First-principles data

PET-OMat-S (machine-learned potential) run on FeLaGe (I41md, #109) (remark: not the ground state) finished: lowest zone-center optical phonon frequency (negative if imaginary) = 75.19 cm-1
PET-OMat-S (machine-learned potential) run on ordered AgIn0.5Ga0.5Se2 (I-42m, #121) finished: lowest zone-center optical phonon frequency (negative if imaginary) = 36.08 cm-1, mean phonon thermal conductivity κph at a temperature of 300 K = 1.449 W/(m K), basal-plane (⊥ c) lattice thermal conductivity at T = 300 K = 1.534 W/(m K), lattice thermal conductivity κL along c at 300 K = 1.280 W/(m K), Tr(κL)/3 at 300 K with zero isotopic mass variance = 1.456 W/(m K)
DFT (PBEsol) run on NbKO3 (R-3, #148) finished: lowest zone-center optical phonon frequency (negative if imaginary) = 114.3 cm-1, direction-averaged optical dielectric constant = 3.853, directionally averaged long-wavelength refractive index = 1.963, birefringence n∥ − n⊥ relative to the optic axis = -0.353 [experimental value: NbKO3 (Amm2): electronic permittivity 4.69; NbKO3 (amorphous): refractive index 2.119 (barrier layer amorphised by He ion implantation, waveguide mode profiling); NbKO3 (orthorhombic, Amm2): size of the birefringence 0.1323 (single crystal, at 1064 nm)]
HSE06 hybrid DFT run on Sn7C (Pmm2), +1.5% uniaxial strain along [001] finished: lowest zone-center optical phonon frequency (negative if imaginary) = 37.85 cm-1